Simulation summary

- Ba2Sc2P2O [I4/mmm]: hybrid DFT (HSE06) density of states within about 0.2 eV of the Fermi level 0.391 states/eV per atom
- GaAlNBi [Pmn21]: DFT (LDA) density of states within about 0.2 eV of the Fermi level 0.303 states/eV per atom